First-principles data

SrBaAsI (R3m, rhombohedral), +0.8% biaxial strain parallel to (11-20) / MACE-MPA-0 (machine-learned potential) / energy relative to the unstrained cell: 0.651 meV/atom / mean in-plane stress, positive in tension: 0.319 GPa
RhScTe (F-43m, cubic), +2.25% biaxial strain parallel to (001) / rev-vdW-DF2 / energy relative to the unstrained cell: 10.86 meV/atom / mean in-plane stress, positive in tension: 3.601 GPa